DFT results

Y$_3$Ir$_2$Pd [Cmmm], neutral Pd-on-Ir antisite, 24 atoms per supercell, pure elements as reference by HSE06 (remark: doubtful: it includes the strain energy of another functional's geometry) → formation enthalpy -0.26 eV
Sn$_2$PtS$_6$ [C2/m] by HSE12s → calculated smallest direct gap 2.383 eV
TaCr2 [Fd-3m], Re substituting for Ta, 1 in 8 by LDA → density of states within about 0.4 eV of the Fermi energy 1.165 states/eV per atom
Co$_4$NiIn$_5$ [P4/mmm], (110) facet, thickness t = 6.5 Å by MACE-MPA-0 (machine-learned potential) → surface formation energy 1.11 J m-2
Ag$_2$SnTiS$_4$ [Pmn2$_1$], (010) facet, thickness t = 13.1 Å by HSE06 → calculated smallest direct gap 1.911 eV
Fe$_4$Co$_3$Pd [I4$_1$/amd], (110) facet, thickness t = 6.1 Å by PBEsol → surface formation energy 2.29 J m-2
Au$_8$CuSn$_2$ [Immm], neutral Cu-on-Au antisite (12-fold site), 33 atoms per supercell, pure elements as reference by PBEsol → formation enthalpy -0.09 eV
Cu$_2$ZnO$_3$ [Pmmn], (100) facet, thickness t = 7.8 Å by vdW-DF3-opt2 → CBM depth below vacuum 4.92 eV
MnFe5Co2 [Cmm2] by r2SCAN → magnetization M 2.61 μB/atom
ordered Mg$_{0.375}$Zn$_{0.625}$O [Pm], neutral vacant O site (site 3 of 8), 32 atoms per supercell, pure elements as reference by r2SCAN → formation enthalpy 5.90 eV
Fr$_2$PdH$_6$ [Fm$\bar{3}$m], (110) facet, thickness t = 9.6 Å by PBEsol → CBM depth below vacuum 1.72 eV
SnZnTe$_2$ [P6$_3$mc] by PET-OMAD-S+D3(BJ) (machine-learned potential) → bulk modulus B$_0$ 33 GPa
HfPt$_2$Ni [P4/mmm], Au incorporated on the Ni sublattice, x_Au = 25% by r2SCAN → a-axis lattice constant 3.976 Å, unit-cell edge length c 3.919 Å, average distance from the dopant site to its 12 nearest neighbors 2.847 Å, change in cell volume per atom 3.066 %
CaPd$_{12}$ [P6/mmm], Ni incorporated on the Pd sublattice (10-fold site), 1 out of 36 by r2SCAN (remark: doubtful) → total spin magnetic moment of the cell 4.501 μ_B
Ti2PdNi2 [P4/mbm], (100) surface, 13.5 Å film by AM05 (remark: doubtful: it includes the strain energy of another functional's geometry) → surface formation energy 2.61 J m-2
orthorhombic NiSi [Pnma], (001) facet, thickness t = 13.8 Å by HSE06 (remark: doubtful: it includes the strain energy of another functional's geometry) → surface formation energy 2.06 J m-2
TaCrN [P31m], (10-10) surface, 17.5 Å film by r2SCAN (remark: doubtful: a missing or small moment may come from starting with too little spin, or none) → density of states within about 0.2 eV of the Fermi energy 0.693 states/eV per atom
TlSnCl$_3$ [R3c], Ga incorporated on the Sn sublattice, 1 out of 6 by PBEsol → a-axis lattice constant 7.512 Å, unit-cell edge length c 18.84 Å, average distance from the dopant site to its 3 nearest neighbors 2.573 Å, change in cell volume per atom -2.182 %
PtS2O8 [C2/m], neutral O vacancy (site 3 of 3), 33-atom cell, from the pure elements by r²SCAN+rVV10 → formation enthalpy 2.49 eV
Hf$_2$Se [P6$_3$/mmc], (10$\bar{1}$0) facet, thickness t = 11.8 Å by PET-OMat-S (machine-learned potential) → surface formation energy 1.77 J m-2
TiTa$_2$Mo$_6$ [P$\bar{3}$1m] by TM → density of states within about 0.4 eV of the Fermi energy 0.700 states/eV per atom
PbSnSe$_2$ [R$\bar{3}$m], (11$\bar{2}$0) facet, thickness t = 10.6 Å by HSE06 (remark: doubtful: it includes the strain energy of another functional's geometry) → surface formation energy 0.39 J m-2
InNbO$_4$ [P2/c], Zn incorporated on the Nb sublattice, 1 out of 4 by r²SCAN+D3(BJ)-ATM → total spin magnetic moment of the cell 3 μ_B, maximum spin magnetic moment on a single atom 0.823 μ_B
SbPS$_3$ [Pmn2$_1$] by r²SCAN+D3(BJ) → CBM effective mass 1.06 m_e
AgF [P63/mmc], (10-10) surface, 13.2 Å film by r2SCAN → mean nearest-neighbour (NN) spacing 2.395 Å, distance between the top and bottom atomic planes of the slab 11.83 Å, minimum atomic pair distance r$_{min}$ 2.326 Å
IrInO4 [P2/c], (001) surface, 5.3 Å film by PBEsol → density of states within about 0.2 eV of the Fermi energy 0.697 states/eV per atom
WIr$_2$Co [Amm2], In incorporated on the Ir sublattice (site 3 of 3), 1 out of 16 by BEEF-vdW → density of states within about 0.4 eV of the Fermi energy 0.665 states/eV per atom, spin polarisation of the electronic states near the Fermi level 2.52 %, maximum spin magnetic moment on a single atom 1.009 μ_B
AgInSnSe$_4$ [Imma] by PET-OMAD-S (machine-learned potential) → V/N 25.5 Å^3/atom
Mg$_5$Zn [R32], (10$\bar{1}$0) facet, thickness t = 7.7 Å by HISS → density of states within about 0.2 eV of the Fermi energy 0.362 states/eV per atom
AlB$_5$P$_5$As [Pm], neutral vacant P site (site 2 of 5), 24 atoms per supercell, pure elements as reference by PBEsol (remark: doubtful: the cell, or its vacuum, may be too small for this result) → formation enthalpy 4.79 eV
Tl2CS3 [C2/c] by r2SCAN → calculated VBM–CBM gap 2.00 eV
Mg$_2$Sc$_2$MnS$_6$ [C2/m], (110) facet, thickness t = 15.7 Å by PBEsol → CBM depth below vacuum 4.29 eV